When an O atom (bonded to 1 Ga and 2 Zn at 1.84 to 1.92 Å) in low-density a-InGaZnO<sub>4</sub> model with ρ = 5.24 g·cm⁻³ (quenched, defect-free, sample ID 4) is calculated with LAK on r2SCAN geometries (remark: such values missed their lab check; a learned potential made the glass), the ¹⁷O NMR quadrupolar coupling parameter C_Q is 4.96 MHz.